When AgAu (P4/mmm) is calculated with MACE-MPA-0 (machine-learned potential), the shear modulus (Hill average) is 26.34 GPa, the Young's modulus (Hill average) is 72.81 GPa, the highest zone-centre vibration of the computed cell is 141.0 cm⁻¹, the energy of mixing from Ag and Au in the Fm-3m structure is -56.11 meV/atom, the Poisson's ratio (Hill average) is 0.382 and the longitudinal speed of sound in a polycrystal is 3.132 km/s. We ran r2SCAN on an In atom occupying a Ti lattice site in HfZr2TiO8 (I-4) (1 in 4) and found that its net spin moment of the cell is 0.995 μB and its largest spin moment on one atom is 0.067 μB.